Computed values

We ran r²SCAN on a Ga atom (with a share of the trapped electrons; neighbours O at 1.87, 1.97 and 2.02 Å; nearest metal Ga at 2.54 Å; 1.78 Å from the defect) at an O vacancy holding one H (charge -1; as H on metal; the missing O was bonded to 2 Ga and 1 Zn; nearest metals Ga at 1.4 Å, Ga at 1.8 Å, Zn at 2.8 Å, Ga at 3.2 Å and Ga at 3.3 Å) in amorphous Ga-Zn mixed oxide with a molar Ga-to-Zn ratio of 5:1 (remark: not checked against measurements; a learned potential made the glass; metals trap two of the electrons; without the cell's charged background, about 0.2 eV higher per unit of positive charge; with the core hole its sign may differ) and found that its initial-state Ga 1s core-level binding energy shift relative to the Ga average in the defect-free film is 0.04 eV and its initial-state chemical shift of the Ga 1s XPS binding energy from the same atom's defect-free value is 0.07 eV.

When a Ga atom (bonded to 5 O; 3.59 Å from the defect) at an O vacancy holding one H (charge -1; as H on metal; the missing O was bonded to 1 In, 1 Ga and 1 Zn; nearest metals Ga at 1.7 Å, Zn at 1.7 Å, In at 2.4 Å, Ga at 2.6 Å and In at 2.9 Å) in InGaZnO$_{4}$ in the amorphous phase is calculated with r²SCAN (remark: not checked against measurements; a learned potential made the glass; it may ionize in a larger cell; metals trap two of the electrons, and in HSE06 such forms are almost never as stable as charge +1; without the cell's charged background, about 0.2 eV higher per unit of positive charge; with the core hole its sign may differ), the initial-state Ga 1s core-level binding energy shift relative to the Ga average in the defect-free film is -0.17 eV and the initial-state chemical shift of the Ga 1s XPS binding energy from the same atom's defect-free value is -0.08 eV.

We ran r²SCAN on a Ga atom (bonded to 4 O; 2.93 Å from the defect) at interstitial H (charge -1; as H on metal; nearest metals Zn at 1.7 Å, In at 1.8 Å, Ga at 2.8 Å, Ga at 2.9 Å and Ga at 3.4 Å) in amorphous In-Ga-Zn oxide (In:Ga:Zn = 1:4:1) (remark: not checked against measurements; a learned potential made the glass; usually not the lowest form at this charge; without the cell's charged background, about 0.2 eV higher per unit of positive charge; with the core hole its sign may differ) and found that its initial-state Ga 1s core-level binding energy shift relative to the Ga average in the defect-free film is -0.59 eV and its initial-state chemical shift of the Ga 1s XPS binding energy from the same atom's defect-free value is -0.07 eV.

When a Ga atom (bonded to 4 O; 3.66 Å from the defect) at an O vacancy holding one H (charge +1; as H on metal; the missing O was bonded to 1 In and 2 Ga; nearest metals Ga at 1.8 Å, In at 2.3 Å, Ga at 3.0 Å, Ga at 3.6 Å and Ga at 3.7 Å) in amorphous In-Ga oxide (In:Ga = 1:5) is calculated with r²SCAN (remark: not checked against measurements; a learned potential made the glass; includes a lasting rearrangement of the glass; without the cell's charged background, about 0.2 eV higher per unit of positive charge; with the core hole its sign may differ), the initial-state Ga 1s core-level binding energy shift relative to the Ga average in the defect-free film is -0.16 eV and the initial-state chemical shift of the Ga 1s XPS binding energy from the same atom's defect-free value is 0.04 eV.

We ran r²SCAN on a Ga atom (with a share of the trapped electrons; neighbours O at 1.87, 1.89 and 1.94 Å; nearest metal Ga at 2.67 Å; 1.43 Å from the defect) at an O vacancy (charge 0; the missing O was bonded to 2 Ga and 1 Zn; nearest metals Ga at 1.4 Å, Ga at 1.7 Å, Zn at 2.1 Å, Ga at 3.5 Å and Ga at 3.8 Å) in amorphous Ga-Zn oxide (Ga:Zn = 2:1) (remark: not checked against measurements; a learned potential made the glass; with the core hole its sign may differ) and found that its initial-state Ga 1s core-level binding energy shift relative to the Ga average in the defect-free film is 0.16 eV and its initial-state chemical shift of the Ga 1s XPS binding energy from the same atom's defect-free value is 0.42 eV.

When a Ga atom (bonded to 4 O; 2.74 Å from the defect) at interstitial H (charge -1; as H on metal; nearest metals In at 1.8 Å, Zn at 2.1 Å, Ga at 2.7 Å, Zn at 3.1 Å and Ga at 3.5 Å) in a-InGaZnO (In:Ga:Zn = 3:2:1) is calculated with r²SCAN (remark: not checked against measurements; a learned potential made the glass; usually not the lowest form at this charge; without the cell's charged background, about 0.2 eV higher per unit of positive charge; with the core hole its sign may differ), the initial-state Ga 1s core-level binding energy shift relative to the Ga average in the defect-free film is -0.27 eV and the initial-state chemical shift of the Ga 1s XPS binding energy from the same atom's defect-free value is -0.24 eV.

When a Ga atom (with a share of the trapped electrons; neighbours O at 1.89, 1.92 and 1.98 Å; nearest metal Ga at 2.50 Å; 4.75 Å from the defect) at interstitial H (charge -1; as a hydroxyl; nearest metals Ga at 2.4 Å, Ga at 2.4 Å, Ga at 2.9 Å, Ga at 3.3 Å and Ga at 3.4 Å) in Ga$_{2}$O$_{3}$ in the amorphous phase is calculated with r²SCAN (remark: not checked against measurements; a learned potential made the glass; metals trap two of the electrons; includes a lasting rearrangement of the glass; without the cell's charged background, about 0.2 eV higher per unit of positive charge; with the core hole its sign may differ), the initial-state Ga 1s core-level binding energy shift relative to the Ga average in the defect-free film is -0.15 eV and the initial-state chemical shift of the Ga 1s XPS binding energy from the same atom's defect-free value is -0.19 eV.

We ran r²SCAN on a Ga atom (with a share of the trapped electrons; neighbours O at 1.83, 1.91 and 1.94 Å; nearest metal Ga at 2.43 Å; 2.36 Å from the defect) at an O vacancy holding one H (charge -1; as H on metal; the missing O was bonded to 2 In and 1 Ga; nearest metals In at 1.6 Å, Ga at 2.4 Å, In at 2.4 Å, Ga at 2.8 Å and Zn at 3.1 Å) in a-InGaZnO (In:Ga:Zn = 2:3:1) (remark: not checked against measurements; a learned potential made the glass; metals trap two of the electrons, and in HSE06 such forms are almost never as stable as charge +1; without the cell's charged background, about 0.2 eV higher per unit of positive charge; with the core hole its sign may differ) and found that its initial-state Ga 1s core-level binding energy shift relative to the Ga average in the defect-free film is 0.03 eV and its initial-state chemical shift of the Ga 1s XPS binding energy from the same atom's defect-free value is 0.16 eV.